Relaxed structures from a DFT study of MoF5 adsorbed on Mo(110) precovered with 14.3 Zn per nm²

They can include metastable forms and reference structures, such as a clean host or a free molecule. Learned potentials proposed many of the starting structures, and made any amorphous part.

A slab (F5Mo65Zn16, net moment 1.4 μB), relaxed in rev-vdW-DF2 with the first 32 atoms held:
86
Lattice="10.9074 0 0 -3.6358 10.2836 0 0 0 25" pbc="T T F"
Mo 0 0 6
Mo 2.727 0 6
Mo 5.454 0 6
Mo 8.181 0 6
Mo -0.909 2.571 6
Mo 1.818 2.571 6
Mo 4.545 2.571 6
Mo 7.272 2.571 6
Mo -1.818 5.142 6
Mo 0.909 5.142 6
Mo 3.636 5.142 6
Mo 6.363 5.142 6
Mo -2.727 7.713 6
Mo 0 7.713 6
Mo 2.727 7.713 6
Mo 5.454 7.713 6
Mo 0.909 1.285 8.226
Mo 3.636 1.285 8.226
Mo 6.363 1.285 8.226
Mo 9.089 1.285 8.226
Mo 0 3.856 8.226
Mo 2.727 3.856 8.226
Mo 5.454 3.856 8.226
Mo 8.181 3.856 8.226
Mo -0.909 6.427 8.226
Mo 1.818 6.427 8.226
Mo 4.545 6.427 8.226
Mo 7.272 6.427 8.226
Mo -1.818 8.998 8.226
Mo 0.909 8.998 8.226
Mo 3.636 8.998 8.226
Mo 6.363 8.998 8.226
Mo 3.64 5.138 10.449
Mo 6.369 5.147 10.442
Mo -0.003 7.712 10.446
Mo -0.001 0.001 10.454
Mo 2.728 0.001 10.465
Mo 5.451 0.001 10.462
Mo 8.179 0.003 10.456
Mo -0.907 2.568 10.467
Mo 1.821 2.566 10.467
Mo 4.546 2.57 10.46
Mo 7.27 2.576 10.457
Mo -1.814 5.138 10.46
Mo 0.908 5.139 10.454
Mo -2.727 7.713 10.452
Mo 2.722 7.718 10.456
Mo 5.45 7.717 10.45
Mo 9.092 1.286 12.638
Mo -0.916 6.416 12.618
Mo 1.816 6.421 12.614
Mo 4.551 6.44 12.618
Mo 7.28 6.438 12.615
Mo 6.361 8.991 12.619
Mo 0.923 1.294 12.698
Mo 3.627 1.267 12.666
Mo 6.373 1.297 12.667
Mo 8.175 3.848 12.68
Mo 0 3.86 12.661
Mo 2.719 3.854 12.665
Mo 5.47 3.869 12.651
Mo -1.825 8.992 12.656
Mo 0.899 8.998 12.675
Mo 3.637 8.999 12.661
Zn 4.489 2.67 14.725
Zn 9.943 2.573 14.823
Zn -1.791 5.159 14.836
Zn 0.913 5.195 14.822
Zn 3.662 5.188 14.803
Zn 6.377 5.234 14.797
Zn -0.016 7.647 14.806
Zn 2.726 7.643 14.81
Zn 5.429 7.734 14.834
Zn 8.144 7.692 14.825
Zn 1.894 10.226 14.804
Zn 4.61 10.273 14.81
Zn 7.22 10.267 14.819
Zn 1.743 2.625 14.907
Zn 7.221 2.613 14.93
Zn -0.978 10.198 14.854
F 6.304 2.443 16.814
F 2.486 2.63 16.822
F 5.473 0.08 16.894
F 3.023 0.21 16.888
Mo 4.345 1.707 17.064
F 4.418 3.017 18.377

A slab (F5Mo65Zn16, net moment 2.3 μB), relaxed in rev-vdW-DF2 with the first 32 atoms held:
86
Lattice="10.9074 0 0 -3.6358 10.2836 0 0 0 25" pbc="T T F"
Mo 0 0 6
Mo 2.727 0 6
Mo 5.454 0 6
Mo 8.181 0 6
Mo -0.909 2.571 6
Mo 1.818 2.571 6
Mo 4.545 2.571 6
Mo 7.272 2.571 6
Mo -1.818 5.142 6
Mo 0.909 5.142 6
Mo 3.636 5.142 6
Mo 6.363 5.142 6
Mo -2.727 7.713 6
Mo 0 7.713 6
Mo 2.727 7.713 6
Mo 5.454 7.713 6
Mo 0.909 1.285 8.226
Mo 3.636 1.285 8.226
Mo 6.363 1.285 8.226
Mo 9.089 1.285 8.226
Mo 0 3.856 8.226
Mo 2.727 3.856 8.226
Mo 5.454 3.856 8.226
Mo 8.181 3.856 8.226
Mo -0.909 6.427 8.226
Mo 1.818 6.427 8.226
Mo 4.545 6.427 8.226
Mo 7.272 6.427 8.226
Mo -1.818 8.998 8.226
Mo 0.909 8.998 8.226
Mo 3.636 8.998 8.226
Mo 6.363 8.998 8.226
Mo 2.728 0.002 10.444
Mo 4.543 2.567 10.444
Mo -0.002 7.714 10.449
Mo 1.811 2.576 10.452
Mo 7.268 2.574 10.453
Mo 9.99 2.577 10.454
Mo 0.901 5.147 10.455
Mo 3.641 5.14 10.453
Mo 6.364 5.143 10.473
Mo 9.08 5.149 10.474
Mo 2.735 7.707 10.453
Mo 5.464 7.706 10.473
Mo 8.179 7.709 10.474
Mo -3.634 10.282 10.45
Mo 1.825 10.279 10.451
Mo 4.552 10.279 10.454
Mo 0.912 1.302 12.615
Mo 3.634 1.283 12.604
Mo 6.357 1.268 12.62
Mo 9.09 1.284 12.617
Mo 2.713 3.845 12.62
Mo 1.817 6.429 12.617
Mo -1.804 9.018 12.647
Mo 0.924 9.008 12.613
Mo 5.444 3.842 12.664
Mo -0.008 3.86 12.659
Mo 8.175 3.854 12.684
Mo -0.91 6.432 12.69
Mo 4.543 6.421 12.684
Mo 7.274 6.431 12.726
Mo 3.642 8.993 12.653
Mo 6.368 9 12.683
Zn 8.19 0.029 14.819
Zn 0.012 0.086 14.803
Zn 2.768 0.057 14.811
Zn 4.496 2.497 14.805
Zn 7.258 2.483 14.799
Zn 9.989 2.534 14.817
Zn 1.781 2.59 14.835
Zn 3.556 5.101 14.8
Zn 6.305 5.063 14.819
Zn 0.939 5.16 14.816
Zn 2.706 7.692 14.82
Zn -2.627 7.825 14.806
Zn 0.091 7.755 14.803
Zn 1.85 10.252 14.835
Zn -1.783 5.112 14.872
Zn 5.409 7.744 14.861
F 5.972 4.726 16.877
F 8.929 5.246 16.911
F -2.638 7.953 16.938
F 5.66 7.532 16.975
Mo 7.208 6.301 17.207
F 7.278 5.612 18.939

A slab (F5Mo65Zn16, net moment 1.4 μB), relaxed in rev-vdW-DF2 with the first 32 atoms held:
86
Lattice="10.9074 0 0 -3.6358 10.2836 0 0 0 25" pbc="T T F"
Mo 0 0 6
Mo 2.727 0 6
Mo 5.454 0 6
Mo 8.181 0 6
Mo -0.909 2.571 6
Mo 1.818 2.571 6
Mo 4.545 2.571 6
Mo 7.272 2.571 6
Mo -1.818 5.142 6
Mo 0.909 5.142 6
Mo 3.636 5.142 6
Mo 6.363 5.142 6
Mo -2.727 7.713 6
Mo 0 7.713 6
Mo 2.727 7.713 6
Mo 5.454 7.713 6
Mo 0.909 1.285 8.226
Mo 3.636 1.285 8.226
Mo 6.363 1.285 8.226
Mo 9.089 1.285 8.226
Mo 0 3.856 8.226
Mo 2.727 3.856 8.226
Mo 5.454 3.856 8.226
Mo 8.181 3.856 8.226
Mo -0.909 6.427 8.226
Mo 1.818 6.427 8.226
Mo 4.545 6.427 8.226
Mo 7.272 6.427 8.226
Mo -1.818 8.998 8.226
Mo 0.909 8.998 8.226
Mo 3.636 8.998 8.226
Mo 6.363 8.998 8.226
Mo 2.729 0.008 10.442
Mo 3.635 5.138 10.446
Mo -0.006 7.715 10.449
Mo 0.005 0 10.457
Mo 8.184 -0.001 10.456
Mo 1.812 2.574 10.46
Mo 4.545 2.571 10.452
Mo 7.273 2.57 10.454
Mo 9.995 2.572 10.467
Mo 0.906 5.141 10.454
Mo 6.363 5.143 10.465
Mo 9.084 5.143 10.467
Mo 2.734 7.71 10.456
Mo 5.456 7.71 10.463
Mo 8.179 7.713 10.46
Mo 1.823 10.281 10.45
Mo 3.643 1.297 12.615
Mo 6.356 1.282 12.619
Mo 9.089 1.288 12.638
Mo 2.718 3.845 12.618
Mo 1.812 6.423 12.615
Mo 0.919 9.008 12.618
Mo 0.903 1.277 12.68
Mo 5.45 3.847 12.655
Mo 0.002 3.857 12.661
Mo 8.184 3.872 12.698
Mo -0.909 6.419 12.665
Mo 4.547 6.418 12.675
Mo 7.257 6.412 12.667
Mo -1.812 9.017 12.651
Mo 3.635 8.999 12.661
Mo 6.37 9.012 12.667
Zn -2.617 7.696 14.727
Zn 2.807 0.046 14.798
Zn 8.144 0.06 14.81
Zn -0.891 2.522 14.824
Zn 4.534 2.53 14.825
Zn 7.27 2.519 14.818
Zn 1.822 2.604 14.836
Zn 3.576 5.106 14.806
Zn 0.954 5.164 14.823
Zn 2.658 7.691 14.811
Zn 0.033 7.753 14.802
Zn 5.37 7.767 14.803
Zn 1.843 10.269 14.834
Zn 6.299 5.049 14.855
Zn -1.746 5.092 14.908
Zn -3.582 10.251 14.93
F -1.989 5.796 16.825
F 7.469 9.329 16.814
F 6.458 5.494 16.888
F 5.519 7.758 16.891
Mo 7.429 7.238 17.066
F -2.269 7.745 18.378

A slab (F5Mo65Zn16, net moment 1.2 μB), relaxed in rev-vdW-DF2 with the first 32 atoms held:
86
Lattice="10.9074 0 0 -3.6358 10.2836 0 0 0 25" pbc="T T F"
Mo 0 0 6
Mo 2.727 0 6
Mo 5.454 0 6
Mo 8.181 0 6
Mo -0.909 2.571 6
Mo 1.818 2.571 6
Mo 4.545 2.571 6
Mo 7.272 2.571 6
Mo -1.818 5.142 6
Mo 0.909 5.142 6
Mo 3.636 5.142 6
Mo 6.363 5.142 6
Mo -2.727 7.713 6
Mo 0 7.713 6
Mo 2.727 7.713 6
Mo 5.454 7.713 6
Mo 0.909 1.285 8.226
Mo 3.636 1.285 8.226
Mo 6.363 1.285 8.226
Mo 9.089 1.285 8.226
Mo 0 3.856 8.226
Mo 2.727 3.856 8.226
Mo 5.454 3.856 8.226
Mo 8.181 3.856 8.226
Mo -0.909 6.427 8.226
Mo 1.818 6.427 8.226
Mo 4.545 6.427 8.226
Mo 7.272 6.427 8.226
Mo -1.818 8.998 8.226
Mo 0.909 8.998 8.226
Mo 3.636 8.998 8.226
Mo 6.363 8.998 8.226
Mo 8.183 0.004 10.448
Mo -0.91 2.571 10.45
Mo 6.363 5.143 10.45
Mo 1.816 2.573 10.451
Mo 4.539 2.574 10.457
Mo 7.27 2.572 10.454
Mo -1.816 5.139 10.45
Mo 0.91 5.144 10.47
Mo 3.628 5.145 10.464
Mo -2.72 7.709 10.459
Mo 0.004 7.708 10.47
Mo 2.725 7.715 10.463
Mo 5.448 7.716 10.452
Mo -3.633 10.281 10.456
Mo -0.906 10.281 10.456
Mo 1.822 10.28 10.452
Mo 0.904 1.276 12.62
Mo 3.638 1.289 12.624
Mo 6.37 1.296 12.626
Mo 9.09 1.282 12.63
Mo 8.173 3.847 12.624
Mo 5.457 3.857 12.644
Mo 4.551 6.434 12.647
Mo 7.274 6.424 12.619
Mo 6.368 9.003 12.634
Mo -0.008 3.845 12.654
Mo 2.726 3.866 12.69
Mo -0.9 6.427 12.695
Mo 1.815 6.425 12.688
Mo -1.818 9 12.663
Mo 0.914 8.998 12.674
Mo 3.635 8.996 12.667
Zn 0.008 0.007 14.832
Zn 8.192 0.039 14.825
Zn 2.711 0.063 14.816
Zn 5.473 0.059 14.804
Zn 1.793 2.511 14.812
Zn 9.954 2.549 14.822
Zn 4.524 2.57 14.822
Zn 7.234 2.597 14.834
Zn 0.834 5.068 14.83
Zn 8.999 5.128 14.814
Zn 3.676 5.176 14.825
Zn 6.368 5.164 14.822
Zn 5.445 7.743 14.813
Zn 8.1 7.715 14.821
Zn -0.089 7.768 14.848
Zn 2.736 7.761 14.882
F 0.517 7.857 16.78
F 1.011 5.222 16.856
F 3.54 5.507 17.199
Mo 2.155 6.795 17.42
F 3.47 8.044 17.922
F 1.135 7.084 18.948

A slab (F5Mo65Zn16, net moment 1.4 μB), relaxed in rev-vdW-DF2 with the first 32 atoms held:
86
Lattice="10.9074 0 0 -3.6358 10.2836 0 0 0 25" pbc="T T F"
Mo 0 0 6
Mo 2.727 0 6
Mo 5.454 0 6
Mo 8.181 0 6
Mo -0.909 2.571 6
Mo 1.818 2.571 6
Mo 4.545 2.571 6
Mo 7.272 2.571 6
Mo -1.818 5.142 6
Mo 0.909 5.142 6
Mo 3.636 5.142 6
Mo 6.363 5.142 6
Mo -2.727 7.713 6
Mo 0 7.713 6
Mo 2.727 7.713 6
Mo 5.454 7.713 6
Mo 0.909 1.285 8.226
Mo 3.636 1.285 8.226
Mo 6.363 1.285 8.226
Mo 9.089 1.285 8.226
Mo 0 3.856 8.226
Mo 2.727 3.856 8.226
Mo 5.454 3.856 8.226
Mo 8.181 3.856 8.226
Mo -0.909 6.427 8.226
Mo 1.818 6.427 8.226
Mo 4.545 6.427 8.226
Mo 7.272 6.427 8.226
Mo -1.818 8.998 8.226
Mo 0.909 8.998 8.226
Mo 3.636 8.998 8.226
Mo 6.363 8.998 8.226
Mo 2.729 0.008 10.442
Mo 3.636 5.138 10.446
Mo -0.006 7.715 10.449
Mo 0.005 0 10.457
Mo 8.183 -0.001 10.456
Mo 1.813 2.574 10.46
Mo 4.545 2.571 10.451
Mo 7.273 2.57 10.454
Mo 9.995 2.572 10.467
Mo 0.906 5.14 10.454
Mo 6.363 5.143 10.465
Mo 9.084 5.143 10.468
Mo 2.734 7.71 10.456
Mo 5.456 7.71 10.462
Mo 8.179 7.713 10.46
Mo 1.823 10.281 10.45
Mo 3.643 1.296 12.615
Mo 6.355 1.28 12.618
Mo 9.089 1.287 12.639
Mo 2.718 3.845 12.617
Mo 1.812 6.423 12.614
Mo 0.919 9.007 12.617
Mo 0.903 1.276 12.68
Mo 5.45 3.847 12.655
Mo 0.003 3.857 12.661
Mo 8.184 3.871 12.698
Mo -0.909 6.418 12.665
Mo 4.547 6.417 12.674
Mo 7.257 6.412 12.667
Mo -1.812 9.016 12.651
Mo 3.635 8.999 12.661
Mo 6.37 9.011 12.666
Zn -2.62 7.698 14.727
Zn 2.803 0.047 14.798
Zn 8.14 0.061 14.81
Zn 4.532 2.532 14.825
Zn 7.267 2.519 14.818
Zn 10.013 2.523 14.824
Zn 1.82 2.606 14.836
Zn 3.572 5.107 14.806
Zn 0.951 5.168 14.823
Zn 2.654 7.692 14.81
Zn 0.03 7.755 14.802
Zn 5.366 7.77 14.802
Zn 1.839 10.271 14.834
Zn 6.296 5.05 14.853
Zn -1.748 5.092 14.907
Zn -3.586 10.253 14.93
F -1.991 5.795 16.823
F 7.464 9.329 16.814
F 6.456 5.491 16.886
F 5.515 7.755 16.889
Mo 7.425 7.236 17.064
F -2.277 7.744 18.379
